DFT results

Formula, Space group, Case, Method, Remark, Result
amorphous In-Ga mixed oxide with a molar In-to-Ga ratio of 1:2, -, "In atom (neighbours O at 2.07, 2.15, 2.19, 2.20, 2.32 and 2.45 Å; nearest metal Ga at 3.00 Å; 4.17 Å from the defect) at an O vacancy (charge +1; the missing O was bonded to 1 In and 3 Ga; nearest metals Ga at 2.1 Å, In at 2.1 Å, Ga at 2.2 Å, Ga at 2.4 Å and Ga at 3.2 Å)", DFT-r2SCAN, a learned potential made the glass; it may ionize in a larger cell; this form is never the stable one in HSE06, s-orbital spin population in the atom's PAW sphere 0.003 electrons; spin-up minus spin-down p occupancy of the atom's PAW sphere 0.001 electrons; n_d↑ − n_d↓ in the atom's PAW sphere 0.000 electrons
reaction Pt(CH3)3Cp(g) + SiH2I2(g) → PtSi(s) + CpH(g) + 3/2 C2H4(g) + H2(g) + 2 HI(g), -, -, CCSD(T) with measured sublimation enthalpies and rev-vdW-DF2's formation energy of the solid, -, Δ_rH(298 K) -0.48 eV
boron–fluorine bond rupture by water in [B(OH)F2–F]⁻(aq), -, "3 further explicit waters, in pure water, dissociative path", ωB97M-V/SMD//B3LYP-D4, "this method missed its lab check; no saddle was found, so a constrained structure stands in for it; in ωB97M-V/SMD it lies below a neighboring minimum, so is no barrier from that side", "Gibbs free energy ΔG at 25 °C of the second transition state, in which the B–O bond forms and hydrogen is transferred, referenced to infinitely separated reactants 82.4 kJ mol⁻¹"
the gas-phase dissociative electron attachment e⁻ + Ge(SiCl3)Cl3 → GeCl3 + SiCl3⁻, -, -, B2GP-PLYP-D3(BJ)//ωB97X-D3(BJ), not checked against measurements, 0 K thermochemical threshold energy 0.14 eV
Ta(CH3O)2(a) + H(a) → Ta(CH3O)(a) + CH3OH(a) on TaSi2(10-12) (Si-terminated), -, -, RPBE//rev-vdW-DF2, this method puts whole depositions too far uphill, ΔE of reaction with adsorbates at infinite separation 0.76 eV
the reaction Al(N(CH3)2)* → Al* + N(CH3)2* on Mo(110), -, -, rev-vdW-DF2, this method missed its lab check, activation energy from the adsorbed reactant 0.55 eV
reaction SiF* → F* + Si* on Ni/Si-terminated NiSi(010) (axes b < a < c), -, -, rev-vdW-DF2, -, "F-Si bond length in the transition state (breaking bond) 1.75 Å; absolute value of the transition-state imaginary frequency, frozen slab 129 cm-1; q_ads(TS), net Bader charge -0.08 e; zero-point vibrational energy correction to the forward reaction barrier -0.02 eV"
monoclinic hafnium oxide, "P2_1/c, #14", "defect pair of Hf-site Ba and O-site C, q = +2, 3-coordinate O site, point group C1", DFT-r2SCAN, the structure may be metastable in r2SCAN, mean C–O distance (defect C to 2 O neighbours) 1.313 Å; net integrated spin magnetization 0 μ_B
an isolated pair of neutral O and Ca atoms, -, "lowest electronic state found, relative to the separate atoms", scalar-relativistic LDA, not checked against measurements, interaction energy at a separation of 0.8 Å 69.26 eV; interaction energy at a separation of 0.9 Å 37.84 eV; interaction energy at a separation of 1 Å 20.44 eV; interaction energy at a separation of 1.1 Å 10.44 eV; interaction energy at a separation of 1.2 Å 4.218 eV; interaction energy at a separation of 1.3 Å 0.035 eV
the gas-phase dissociation InEt(hmds)⁻ → InEt + hmds⁻, -, hmds: bis(trimethylsilyl)amido, ωB97M-V//ωB97X-D3(BJ), not checked against measurements, D(0 K) 1.42 eV
alpha-quartz silica, "P3_221, #154", "Si-site P, spin magnetic moments of 1 and 0 μB in charge states 0 and -1, respectively, metastable in charge state -1", HISS, one charge is never the lowest (negative U); such values missed their lab check, "E_rel (q = 0, from the q = -1 geometry) 2.11 eV; electron–phonon coupling strength (Huang–Rhys factor) in charge state 0, from the geometry of charge state -1 40; accepting-mode phonon energy ħΩ for charge state 0, along the 0/-1 configuration coordinate 47 meV; E_rel (q = -1, from the q = 0 geometry) 2.27 eV; electron–phonon coupling strength (Huang–Rhys factor) in charge state -1, from the geometry of charge state 0 43; accepting-mode phonon energy ħΩ for charge state -1, along the 0/-1 configuration coordinate 48 meV"
"amorphous mixed oxide of indium, gallium and zinc in the atomic proportions 1:2:1", -, "Ga atom (bonded to 4 O; 2.92 Å from the defect) at an O vacancy holding two H (charge 0; as two H on metals; the missing O was bonded to 1 In, 2 Ga and 1 Zn; nearest metals Zn at 1.9 Å, Ga at 2.0 Å, In at 2.2 Å, Ga at 3.0 Å and Ga at 3.2 Å)", LAK on r²SCAN geometries, such values missed their lab check; a learned potential made the glass; includes a lasting rearrangement of the glass, ⁷¹Ga quadrupolar coupling constant C_Q 14.3 MHz
gas-phase dissociative electron attachment e⁻ + SiBr(NMe2)3 → SiBr(NMe2)2⁻ + NMe2, -, -, PBE0-D3(BJ)//ωB97X-D3(BJ), not checked against measurements, 0 K thermochemical threshold energy 2.30 eV
Si(100)-(2×1) slab with one NH2 at the same end of every dimer in a row and one H at the opposite end, -, "surface N atom (bonded to 3 H and Si; donating an H bond to Br, donating an H bond to N; level with the adsorbate-free surface's top heavy atom) beside reacted HBr (split into Br (with no bond to the surface) and H (on N)), adsorbate coverage of 0.85 per nm²", r²SCAN+rVV10, other products may be lower, N-H bond length (min) 1.02 Å; maximum N–H bond length 1.07 Å; d(N–Si) 1.87 Å; H···acceptor distance of the hydrogen bond donated to N 2.16 Å; H···acceptor distance of the hydrogen bond donated to Br 2.07 Å
bare RuAl(110), -, "surface Al atom (bonded to 6 Ru and 4 Al, and to Al of the adsorbate; 0.1 Å below the adsorbate-free surface's top heavy atom) beside intact adsorbed Al(NMe2)3, coverage 1.00 per nm²", r²SCAN on r²SCAN+rVV10 geometries, -, "ground-state partial charge on Al from Bader analysis 1.77 e; final-state partial charge on Al from Bader analysis, including the charge of the core hole 0.14 e"
bare Ru(0001), -, "reaction HfCp(NMe2)3 → C11H22HfN3* + H* (by C-H scission; HfCp(NMe2)3 = (cyclopentadienyl)tris(dimethylamido)hafnium) at a full inhibitor layer of hexafluoroacetylacetone (enol) (bound by Hhfac → C5HO2F6* + ½ H2; 2.5 per nm²), 1.57 nm² cell", rev-vdW-DF2//r²SCAN+rVV10, "not checked against measurements; a product has no bond to the surface, and might desorb; the inhibitors move aside, over an unknown barrier", reaction energy from the separated reactants to the adsorbed products -1.06 eV